First-principles data

Fe3V2SbP6O24 in R3, rhombohedral; DFT-HSE06; theoretical band-gap energy 1.71 eV
Tl2BaCeCl8 in Pmmm; DFT-HSE06; theoretical band-gap energy 1.09 eV
BaCaTi2N4 in P4mm; DFT-HSE06; theoretical band-gap energy 1.80 eV
YLaO2 in R-3m, rhombohedral; DFT-HSE06; theoretical band-gap energy 0.00 eV
Ba4Ti3O10 in Fmm2; GW (G₀W₀@r2SCAN); theoretical band-gap energy 4.12 eV
AlGaAg2S4 in I-4, tetragonal; GW (G₀W₀@r2SCAN); theoretical band-gap energy 2.91 eV
P4S3 in Pnma; DFT-HSE06; theoretical band-gap energy 3.24 eV
AuHgCsS2 in Cmme, orthorhombic; DFT-HSE06; theoretical band-gap energy 2.47 eV
In3CuIr2Mg3 in P-62m, hexagonal; DFT-r2SCAN; theoretical band-gap energy 0.00 eV
Rh2BaGe4S6 in Pbca, orthorhombic; DFT-HSE06; theoretical band-gap energy 2.06 eV
Al2PdMn in P4/mmm, tetragonal; DFT-r2SCAN; theoretical band-gap energy 0.00 eV
NiIr2Si in I4/mcm, tetragonal; DFT-HSE06; theoretical band-gap energy 0.00 eV
CeS2Cl5 in P1, triclinic; DFT-HSE06; theoretical band-gap energy 3.18 eV
SnNaBrF2 in P2_1/m, monoclinic; DFT-HSE06; theoretical band-gap energy 4.14 eV
MgCeCl6 in C2/m, monoclinic; DFT-HSE06; theoretical band-gap energy 2.78 eV
CaAg2Se2O6 in C2/m, monoclinic; DFT-r2SCAN; theoretical band-gap energy 2.65 eV